Calculated properties

Calculations on InFeGaF6 in C2 (spins 90° spiral) with HSE06 yield a total magnetic moment per atom of 0.00 μB per atom.